DFT results

formula & symmetry & case & method & remark & result \\
\hline
InP (indium phosphide) & - & Sn_P center & hybrid DFT (HSE06) & - & (0/+1) charge transition level above the VBM 0.19 eV; donor ionization energy (0/+1) 1.23 eV; acceptor ionization energy (−1/0) 0.61 eV; (−1/0) charge transition level below the CBM 0.80 eV \\
In0.1875Al0.8125N/Al0.3125Ga0.6875N on GaN(0001) & - & - & HSE06 with spin–orbit coupling & the electron barrier from the first layer into the second missed its lab check & calculated band gap of In0.1875Al0.8125N 3.908 eV \\
CaSc2MoO6 & P1 & - & r2SCAN+U & - & square root of the a-axis mean-square displacement of Ca at 298 K 0.076 Å; rms displacement of Ca along the b axis at 298 K 0.075 Å; √⟨u_c²⟩ of Ca at 298 K 0.082 Å; square root of the a-axis mean-square displacement of Sc at 298 K 0.065 Å; rms displacement of Sc along the b axis at 298 K 0.066 Å; √⟨u_c²⟩ of Sc at 298 K 0.066 Å \\
Co2AsP & P21/m & - & r2SCAN with spin–orbit coupling & - & magnetocrystalline anisotropy K 0.0033 MJ/m³; magneto-crystalline anisotropy energy E_MCA 0.0005 meV per magnetic atom \\
Ca3Rh2Zn intermetallic & R-3c, rhombohedral & - & DFT (r2SCAN) & - & visible light transmission (VLT) through a 10 nm film 34 % \\
TeSe & P1, triclinic & - & r2SCAN+rVV10 & - & Te root mean square displacement (1D RMSD) at 0 K 0.043 Å; Se root mean square displacement (1D RMSD) at 0 K 0.048 Å \\
Hf2VNi intermetallic & P4/mmm, tetragonal & - & r2SCAN with spin–orbit coupling & - & m_orb(Ni) for M ∥ c -0.005 μB \\
Ca4TbO(BO3)3 & Cm, monoclinic & at 300 K & DFT (r2SCAN) & - & lattice thermal conductivity along the c axis within a single 100 nm grain 1.9 W/m·K \\
Rb6OBr3 & R-3c, rhombohedral & - & r2SCAN+rVV10 & - & electric field gradient V_zz at Rb -6.92 ×10²¹ V/m²; η_Q(Rb) 0.12; magnitude of e²qQ/h at the Rb site 22.3 MHz; highest NQR transition frequency for Rb 11.2 MHz; electric field gradient V_zz at O 0.084 ×10²¹ V/m²; η_Q(O) 0.00 \\
TaVO5 & P21/c & electrons & r2SCAN with spin–orbit coupling & - & absolute Seebeck coefficient S(T = 900 K) at doping level N = 1e+21 cm⁻³ -89 uV/K \\
V2O3(SeO4)2 & C2/c, monoclinic & p-type carriers & r2SCAN with spin–orbit coupling & - & largest ratio of power factor to scattering time at 900 K 16 ×10¹⁰ W/(m K² s) \\
HfZrCo2 intermetallic & P4/mmm, tetragonal & - & r2SCAN with spin–orbit coupling & - & m_orb(Hf) for M ∥ c -0.020 μB; m_L(Hf) with spins along the a direction -0.013 μB; m_L(Zr) with spins along the a direction -0.014 μB; m_L(Co) with spins along the a direction 0.060 μB \\
Sc6IrGa3 intermetallic & P21/m, monoclinic & 193Ir Mössbauer resonance & DFT (r2SCAN) & - & quadrupole splitting ΔE_Q of Ir -1.99 mm/s; electric field gradient V_zz at Ir -12.2 ×10²¹ V/m²; η_Q(Ir) 0.57 \\
diamond-cubic Ge & Fd-3m & Ba on Ge's site & DD-RSH-CAM & - & acceptor ionization energy (−1/0) 0.25 eV; (−1/0) charge transition level below the CBM 0.43 eV \\
Zr5Pb3/AlGaAs2(110) stack & - & - & DFT (r2SCAN) & - & γ_int -0.58 J m⁻² \\
interface between a-Al0.8Si0.2O1.6 and SiGe & - & - & DFT (r2SCAN) & a learned potential made the glass; this method failed its lab check & mass density of the insulator 2.727 g/cm³; insulator ε_∞ 2.516 \\